Simulation summary

Si₃N₄(0001) (β phase, NH₂: 6.0 nm⁻², NH: 6.0 nm⁻²), Si atom (in C2H10N3Si; bonded to H and 2 N, and to N of the surface) of the adsorbed product of the step N-SiH(NMe2)2* + N2H4 → N-SiH(NMe2)(NHNH2)* + HNMe2 (earlier: SiH(NMe2)3 binds at N-H and loses NMe2 as HNMe2), adsorbed at an areal density of 0.67/nm²
functional: r²SCAN+rVV10
remark: the product may have lower forms
bond length Si-H: 1.50 Å
bond length Si-N: 1.73 Å
bond length Si-N (to the surface): 1.70 Å
height above the adsorbate-free surface's top heavy atom: 1.6 Å

clean α-Al₂O₃(0001) surface, surface O atom (bonded to 3 Al, and to Si of the adsorbate; 0.2 Å below the adsorbate-free surface's top heavy atom) beside the adsorbed product of the step SiCl3* → SiCl2* + Cl* (earlier: Si2Cl6 dissociates at its bond to SiCl3; SiCl3 = trichlorosilyl), adsorbed at an areal density of 0.73/nm²
functional: r²SCAN ΔSCF on r²SCAN+rVV10 geometries
remark: its lab check passed, but had no case like this; the product may have lower forms
core-level O 1s binding energy (from the vacuum level of the adsorbate-free surface, calibrated to one measured line): 537.57 eV
core-level O 1s binding-energy shift (relative to the substrate's own line): 2.23 eV
initial-state part of the O 1s shift (relative to the substrate's own line): 2.14 eV
final-state (screening) part of the O 1s shift (relative to the substrate's own line): 0.09 eV

the gas-phase ion-pair formation e⁻ + SiCl(NMe2) → SiCl⁻ + NMe2⁺ (rearranged) + e⁻
functional: ωB97M-V//ωB97X-D3(BJ)
remark: not checked against measurements
thermochemical threshold energy at 0 K: 8.72 eV

gaseous CuO, name: copper monoxide
functional: B2GP-PLYP-D3(BJ)//ωB97X-D3(BJ)
remark: this method's mean absolute error is over its lab check's limit
adiabatic electron affinity: 1.99 eV

O-deficient monoclinic Hf₀.₅Zr₀.₅O₂ (P21/c) with 1.56% of O sites vacant and uncompensated, in-plane lattice fixed to the polar phase's (111) plane at -2% biaxial strain, most stable orientation of this phase, one Hf₁₆Zr₁₆O₆₃ special quasirandom structure
functional: r²SCAN+rVV10
remark: not checked against measurements; the monoclinic phase is strongly distorted
energy relative to the polar Pca21 film: 16.5 meV per formula unit

amorphous indium zinc oxide with an atomic In:Zn ratio of 1:5, O atom (bonded to 3 In and 1 Zn; 3.13 Å from the defect) at an O vacancy holding one H (charge -1; as H on metal; the missing O was bonded to 2 In and 2 Zn; nearest metals Zn at 1.8 Å, In at 2.3 Å, In at 2.4 Å, Zn at 2.7 Å and Zn at 3.6 Å)
functional: HSE06 on r²SCAN geometries
remark: such values missed their lab check; a learned potential made the glass; it may ionize in a larger cell; metals trap two of the electrons, and in HSE06 such forms are almost never as stable as charge +1; the sign means little, as η is near 1
quadrupole coupling C_Q of ¹⁷O: -2.56 MHz

hexagonal NTa in #189, chromium interstitial
functional: PBEsol on r²SCAN geometries
remark: not checked against measurements; may not be converged with the cell's size
solution energy (against bulk Cr): 7.49 eV

lone Ti adatom on the bare (010) face of NiSi (space group No. 62 in the Pnma setting, b shortest)
functional: r²SCAN+rVV10
remark: this method missed its lab check on metal adatoms; the thin slab distorts; the surface is metastable, as it has a lower form; one such structure, met by chance
adsorption energy from the free atom, once it has entered or rearranged the surface: -5.642 eV

amorphous multicomponent oxide with In, Ga and Zn cations in a mole ratio of 1:1:2, Zn atom (bonded to 4 O; 3.67 Å from the defect) at interstitial H (charge +1; as a hydroxyl; nearest metals Zn at 2.3 Å, Zn at 2.4 Å, Ga at 2.8 Å, Zn at 3.1 Å and Ga at 3.2 Å)
functional: DFT-r2SCAN
remark: such values missed their lab check; a learned potential made the glass
quadrupole coupling C_Q of ⁶⁷Zn: 30.1 MHz
field-gradient asymmetry η: 0.78

polar orthorhombic HfO₂ in #29, lanthanum substitutional on hafnium, M_tot = 2 μ_B at q = +1, M_tot = 1 μ_B at q = 0, metastable state at q = 0
functional: HISS
remark: the same atoms are lower as another defect; such barriers missed their lab check, and real ones can be far lower
classical capture barrier from the configuration-coordinate curves (hole capture at charge 0): 0.01 eV
Marcus capture barrier (hole capture at charge 0): 0.03 eV

a-In₂O₃, In atom (bonded to 6 O; 3.88 Å from the defect) at an O vacancy with one H 3.3 Å away (charge -1; as H on metal; the missing O was bonded to 3 In; the metals nearest to the vacant site are In at 1.4 Å, In at 1.9 Å, In at 2.3 Å, In at 3.1 Å and In at 3.8 Å)
functional: LAK on r²SCAN geometries
remark: such values missed their lab check, which had only other elements; a learned potential made the glass; metals trap two of the electrons, and in HSE06 such forms are almost never as stable as charge +1; the sign means little, as η is near 1
quadrupole coupling C_Q of ¹¹⁵In: 152 MHz

β phase of the clean GaAs(001)-c(4×4) surface, neutral O atom on As's site, 1.28 nm² surface cell
functional: r²SCAN+rVV10
remark: this method missed its lab check; includes a rearrangement of the surface; the dopant has lost some of that site's bonds
segregation energy from the eighth atomic layer to the top atomic layer (negative if favourable): 0.14 eV
segregation energy from the eighth atomic layer to the second atomic layer (a fourfold site next to two anions) (negative if favourable): -0.65 eV
segregation energy from the eighth atomic layer to the second atomic layer (a threefold site next to one anion) (negative if favourable): -1.15 eV
segregation energy from the eighth atomic layer to the sixth atomic layer (negative if favourable): -0.08 eV

one He atom on free-standing graphene with a four-atom hole (one C and its three neighbours)
functional: RPBE-D3(0) on r²SCAN+rVV10 geometries
remark: r2SCAN+rVV10 missed its lab check on the few such cases measured; partly strain, at r2SCAN+rVV10's lattice constant
energy relative to the free gas (at the transition state for passing through): 0.75 eV
barrier to pass through the sheet from its physisorption well: 0.78 eV

H interstitial in 1:1:1 (In:Ga:Mg) amorphous In-Ga-Mg oxide, site average
functional: HSE06 (relaxed in HSE06)
remark: a learned potential made the glass; not checked against measurements; the RPA puts such levels lower in energy
transition level below conduction band (+1/-1, counting only the hydride at -1): -0.50 eV

gas-phase ligand exchange Ni(CH2CHCH2)Cp + Al(N(CH3)2)3 → Ni(N(CH3)2)Cp + Al(CH2CHCH2)(N(CH3)2)2
functional: ωB97M-V//ωB97X-D3(BJ)
remark: not checked against measurements
reaction enthalpy at 298 K: 116.0 kJ/mol
Gibbs energy of reaction at 100 °C and 1 bar: 95.9 kJ/mol
Gibbs energy of reaction at 200 °C and 1 bar: 91.3 kJ/mol
Gibbs energy of reaction at 300 °C and 1 bar: 86.8 kJ/mol
Gibbs energy of reaction at 400 °C and 1 bar: 82.4 kJ/mol

amorphous multicomponent oxide with In, Ga and Zn cations in a mole ratio of 1:3:2, O atom (bonded to 2 Ga and 2 Zn; 2.23 Å from the defect) at an O vacancy with one H 3.9 Å away (charge -1; as H on metal; the missing O was bonded to 1 Ga and 3 Zn; the metals nearest to the vacant site are Ga at 1.6 Å, Zn at 1.6 Å, Ga at 2.0 Å, Ga at 3.2 Å and Ga at 3.3 Å)
functional: LAK on r²SCAN geometries
remark: such values missed their lab check; a learned potential made the glass; it may ionize in a larger cell; metals trap two of the electrons, and in HSE06 such forms are almost never as stable as charge +1
quadrupole coupling C_Q of ¹⁷O: 3.48 MHz

O vacancy with added H near the interface of SiO₂ on Si₀.₅Ge₀.₅(001) strained to Si, 0.3 Å from interface 1 on the Si₀.₅Ge₀.₅ side
functional: TASK
remark: one site in one model; shallow levels aren't counted
stable charge with the Fermi level at the VBM of Si0.5Ge0.5: 1 e
stable charge with the Fermi level at the CBM of Si0.5Ge0.5: -1 e

Be_i in amorphous Ru₈₀P₂₀, inserted into the largest voids, then relaxed, average over sites
functional: RPBE on r²SCAN geometries
remark: the same calculation in r2SCAN missed its lab check; a learned potential made the glass; single hops understate the barrier to diffusion
barrier of the easiest single hop: 1.06 eV

clean Mo(110), band of the Mo-C stretch of CH bonded to two C and Mo (mixed with the symmetric Mo-C stretch of CH bonded to two C and two Mo; one mode per cell) at the reacting site after the step C5H5* → C5H4* + H* (earlier: Cp is adsorbed alone), cell area 1.1 nm²
functional: rev-vdW-DF2
remark: not checked against measurements; the product may have lower forms
infrared intensity (per cell, field normal to the surface): 0.4 km/mol

tungsten at the Σ19 (331)[1-10] symmetric tilt grain boundary in face-centered cubic copper, solute on the Cu site 2.3 Å away from the interface plane, boundary area of 1.11 nm² per solute atom
functional: DFT-r2SCAN
remark: this method missed its lab check
segregation energy from a substitutional site in bulk Cu (negative if bound): -0.38 eV

short-circuited capacitor of wurtzite Al₀.₆₇Sc₀.₃₃N (0001) between a Pt(111) bottom electrode and a W(110) top electrode, 8 cation planes thick, ordered alloy with zigzag chains of the rarer cation, fcc Pt and bcc W strained to fit the film, abrupt single-domain model, polarized toward the top interface
functional: r²SCAN+rVV10
remark: not checked against measurements
mean out-of-plane polar cation-anion offset in the bulk: 0.50 Å

alpha-quartz SiO2 in P3221, Ge on Si's site next to Mg on Si's site, charge -1, spin 1/2, about C1 symmetry, nucleus: Mg with 4 O at 1.83 to 1.97 Å, part of the defect, 1.97 Å from the atom with the most spin
functional: PBEsol on HSE06 geometries
remark: HSE06, which gave the structure, may spread the hole too far; the isotropic part lacks core polarization
isotropic ²⁵Mg hyperfine coupling a: 3.63 MHz
axial ²⁵Mg hyperfine coupling b (A∥ = a + 2b): 0.10 MHz

HF-induced splitting of the Si–N bond in a water-solvated silicon nitride cluster (Si(NH₂)₂(OH)-NHSiH₃), with 2 extra explicit water molecules and 1 M etchant, via an associative route
functional: ωB97M-V/SMD//B3LYP-D4
remark: this method missed its lab check
electronic energy of the sixth intermediate relative to the separated reactants (adduct): -107.3 kJ/mol
electronic energy of the seventh transition state relative to the separated reactants (Si-N breaks): -94.1 kJ/mol
electronic energy of the product complex relative to the separated reactants: -146.8 kJ/mol

GaN, manganese-arsenic pair (Mn_Ga–As_N), charge +1, spin 3/2, about Cs symmetry, nucleus: As with 1 Mn at 2.28 Å and 3 Ga at 2.30 to 2.31 Å, part of the defect, 2.28 Å from the atom with the most spin
functional: DD-PBE0 on HSE06 geometries
quadrupole coupling eQVzz/h of ⁷⁵As: 142 MHz
net spin on the atom (in its Voronoi cell): -0.160 electrons

Na₂Si₂O₅ (amorphous), reaction Si-O + HF → Si-F + H-O of one molecule with one Si-O bond, at one 1.57 Å bond picked for a low transition state, with the attacked Si bonded to 4 O, and the leaving O to 1 Si and 3 Na at angles of 94°, 99° and 127° to the bond, with the molecule beside it, before it reacts
functional: r²SCAN+rVV10
remark: a learned potential made the glass; other bonds change too
distance from the attacked Si to the leaving O: 1.57 Å
distance from the attacked Si to the molecule's F: 3.20 Å
distance from the molecule's F to the transferred H: 1.01 Å
distance from the leaving O to the transferred H: 2.81 Å

bare Si0.5Ge0.5(100), with buckled dimers (p(2×2)), surface Ge atom (bonded to 3 Si, and to Hf of the adsorbate; 0.3 Å below the adsorbate-free surface's top heavy atom) beside intact adsorbed Hf(NMe2)4, coverage 0.82 per nm²
functional: PBEsol ΔSCF on r²SCAN+rVV10 geometries
remark: its lab check passed, but had no case like this; one random arrangement of the alloy; a 3p hole stands in for the 3d one; a bond of the surface opens
core-level Ge 3d5/2 binding energy (from the vacuum level of the adsorbate-free surface, calibrated to one measured line): 33.32 eV
core-level Ge 3d5/2 binding-energy shift (relative to the substrate's own line): -0.61 eV

Pd adatom on Ti(0001)
functional: RPBE
remark: the same calculation in r2SCAN+rVV10 missed its lab check on barriers
hopping diffusion barrier in the easiest direction: 0.179 eV

transition state of the gas-phase ligand exchange Rh(hfac)(CO)2 + AlH(CH3)2 → RhH(CO)2 + Al(hfac)(CH3)2, singlet path, step 2 of 2; hfac: hexafluoroacetylacetonate
functional: ωB97X-D3(BJ)
Al-O distance (bond that the reaction forms): 1.91 Å
Al-O Mayer bond order (bond that the reaction forms): 0.71

product complex of the gas-phase silylation Ta((CH3)3CN)(N(CH3)2)3 + SiH2Cl2 → Ta((CH3)3CN)(N(CH3)2)2(SiHCl2) + HN(CH3)2, spin singlet
functional: ωB97M-V//ωB97X-D3(BJ)
remark: not checked against measurements
enthalpy at 298 K relative to the separated reactants: -28.0 kJ/mol

CHCHCHCC* → CHCHCH* + C2* on the Al/Cu-terminated η2-CuAl(001) surface, indexed with b < c < a
functional: harmonic transition-state theory on RPBE//rev-vdW-DF2
remark: the surface itself rearranges
log10 of the forward rate constant in s⁻¹ (200 °C): 3.5
log10 of the forward rate constant in s⁻¹ (300 °C): 5.2
log10 of the forward rate constant in s⁻¹ (400 °C): 6.5
log10 of the backward rate constant in s⁻¹ (300 °C, per site at unit coverages): 5.3

amorphous multicomponent oxide with In, Ga and Zn cations in a mole ratio of 2:3:1, 15 O atoms (those within 4 Å of the defect) at an O vacancy (charge +2; the missing O was bonded to 2 In and 2 Ga; nearest metals Ga at 2.2 Å, In at 2.4 Å, In at 2.5 Å, Ga at 3.0 Å and Ga at 3.3 Å)
functional: DFT-r2SCAN
remark: not checked against measurements; a learned potential made the glass; without the cell's charged background, about 0.2 eV higher per unit of positive charge
mean initial-state O 1s binding-energy shift (relative to the same atoms without the defect): 0.16 eV

IrCl(CO)₃* → Ir(CO)₃* + Cl* on Ir(111) precovered with 5.8 NH/nm², surface cell area 1.03 nm²
functional: harmonic transition-state theory on r²SCAN+rVV10//rev-vdW-DF2
remark: the same calculation in rev-vdW-DF2 missed its lab check on clean surfaces' barriers; a bond is so stretched that an adsorbate may be little more than its pieces; the layer rearranges into a higher form than its reference, and a lower one may exist; the saddle has no imaginary mode on a rigid slab; may be too fast, as any rise to the separated fragments isn't counted
log10 of the forward rate constant in s⁻¹ (200 °C): 8.6
log10 of the forward rate constant in s⁻¹ (300 °C): 9.3
log10 of the forward rate constant in s⁻¹ (400 °C): 9.8